## TaMo2Se6 (tantalum molybdenum selenide) in No. 8, freestanding sheet, thickness of 2 layers
optB88-vdW results
near-Fermi-level density of states (DOS, window half-width ≈ 0.2 eV): 0.431 states/eV per atom

## LuHCl in No. 166, freestanding sheet, thickness of 3 layers
rVV10 results
near-Fermi-level density of states (DOS, window half-width ≈ 0.2 eV): 0.145 states/eV per atom

## NiZnAs (nickel zinc arsenide) in No. 129, (001)-oriented surface, t_film = 16.6 Å
hybrid DFT (HSE06) results
near-Fermi-level density of states (DOS, window half-width ≈ 0.2 eV): 0.377 states/eV per atom

## Ta-Pt compound TaPt5 in No. 12, (010)-oriented surface, t_film = 7.8 Å
DFT (PBEsol) results
near-Fermi-level density of states (DOS, window half-width ≈ 0.2 eV): 0.748 states/eV per atom

## Sr-Cu compound Sr2Cu in No. 140
HSEsol results
near-Fermi-level density of states (DOS, window half-width ≈ 0.2 eV): 0.689 states/eV per atom

## Ir-Ni compound IrNi2 in No. 139, (001)-oriented surface, t_film = 5.1 Å
r2SCAN+rVV10 results
remark: doubtful
near-Fermi-level density of states (DOS, window half-width ≈ 0.2 eV): 1.841 states/eV per atom

## Ti2MoSb (titanium molybdenum antimonide) in No. 123, (110)-oriented surface, t_film = 4.8 Å
r2SCAN+SOC results
near-Fermi-level density of states (DOS, window half-width ≈ 0.2 eV): 1.094 states/eV per atom

## InSb2Te4 in R-3m, sheet, 1 layer
r2SCAN+D3(BJ) results
remark: doubtful
near-Fermi-level density of states (DOS, window half-width ≈ 0.2 eV): 0.492 states/eV per atom